First-principles data

tetragonal KN₃ (No. 140) | r2SCAN meta-GGA | cohesive energy (Ec): 4.00 eV/atom
PbO-type FeTe | r2SCAN meta-GGA | cohesive energy (Ec): 3.60 eV/atom [experiment: cohesive energy 650 kJ/mol (heats of formation)]
Cu₂ZnSiS₄ (No. 31) | r²SCAN+rVV10 | cohesive energy (Ec): 4.06 eV/atom
cubic BaF2 (Fm-3m), on the r2SCAN structure | diffusion Monte Carlo | cohesive energy (Ec): 5.37 eV/atom [experiment: cohesive energy 5.297 eV per atom]
tetragonal Mn2B (I4/mcm) | r²SCAN+rVV10 | cohesive energy (Ec): 4.72 eV/atom
wurtz-stannite AgCd₂GaS₄ | r2SCAN meta-GGA | cohesive energy (Ec): 3.18 eV/atom
Pb3O4 (P42/mbc) | r2SCAN meta-GGA | cohesive energy (Ec): 3.97 eV/atom [experiment: cohesive energy 3.3927 eV per atom (tetragonal, 0 K)]
tetragonal ADA (NH₆AsO₄) | r2SCAN meta-GGA | cohesive energy (Ec): 3.68 eV/atom
beta-MgMoO₄, using the r²SCAN-relaxed structure | diffusion Monte Carlo | cohesive energy (Ec): 5.42 eV/atom
monoclinic Cu₆Sn₅ | r2SCAN meta-GGA | cohesive energy (Ec): 3.59 eV/atom
matlockite-type SrClF (P4/nmm) | r2SCAN meta-GGA | cohesive energy (Ec): 4.93 eV/atom
chalcopyrite CuGaTe₂ | r2SCAN meta-GGA | cohesive energy (Ec): 3.16 eV/atom [experiment: cohesive energy 3.239 eV per atom (heat of atomization)]
sodium manganese fluoride (NaMnF₃) (No. 62) | r²SCAN+rVV10 | cohesive energy (Ec): 4.41 eV/atom
sursassite Mn₂Al₃Si₃O₁₁(OH)₃ | r2SCAN meta-GGA | cohesive energy (Ec): 5.73 eV/atom
alpha-Ti (P63/mmc) | r²SCAN+rVV10 | cohesive energy (Ec): 4.90 eV/atom [experiment: cohesive energy 4.86 eV per atom (0 K)]
monoclinic GaTe (C2/m) | r2SCAN meta-GGA | cohesive energy (Ec): 3.00 eV/atom
Cr (No. 229) | r2SCAN meta-GGA | cohesive energy (Ec): 3.49 eV/atom [experiment: cohesive energy 4.1 eV per atom (0 K)]
K3GdF6 (P21/c) | r²SCAN+rVV10 | cohesive energy (Ec): 4.79 eV/atom
Bi2Hg3S2Cl8 (C2/m) | r²SCAN+rVV10 | cohesive energy (Ec): 2.53 eV/atom
anglesite (PbSO₄) (No. 62) | r2SCAN meta-GGA | cohesive energy (Ec): 4.41 eV/atom [experiment: cohesive energy 2390.4 kJ/mol, or 4.1291 eV per atom (298 K)]
B2 ScPt | r2SCAN meta-GGA | cohesive energy (Ec): 6.15 eV/atom
LaB6 (Pm-3m) | r2SCAN meta-GGA | cohesive energy (Ec): 6.50 eV/atom [experiment: cohesive energy 6.249 eV per atom (atomisation enthalpy at 298 K, laser-induced fluorescence)]
Heusler Ru₂TiSn | r2SCAN meta-GGA | cohesive energy (Ec): 5.76 eV/atom
Gd3Ga5O12 (Ia-3d) | r²SCAN+rVV10 | cohesive energy (Ec): 5.94 eV/atom
rutile GeO₂ (No. 136) | r2SCAN meta-GGA | cohesive energy (Ec): 5.00 eV/atom [experiment: cohesive energy 340.9 kcal/mol, or 4.928 eV per atom (rutile)]
TlAsSe₂ (No. 14) | r2SCAN meta-GGA | cohesive energy (Ec): 2.79 eV/atom
L21 Pd₂ZrSn | r2SCAN meta-GGA | cohesive energy (Ec): 5.04 eV/atom
PbVO2(SeO3)F (Pbca) | r²SCAN+rVV10 | cohesive energy (Ec): 4.77 eV/atom
monoclinic Li₂CO₃ | r²SCAN+rVV10 | cohesive energy (Ec): 5.30 eV/atom
barium boride (BaB₆) (No. 221) | r2SCAN meta-GGA | cohesive energy (Ec): 6.10 eV/atom
gold chloride (AuCl₃) (No. 14) | r²SCAN+rVV10 | cohesive energy (Ec): 2.39 eV/atom
α-NbO₂ (No. 88), using the r²SCAN-relaxed structure | diffusion Monte Carlo | cohesive energy (Ec): 6.85 eV/atom [experiment: cohesive energy 6.9272 eV per atom (tetragonal, 0 K)]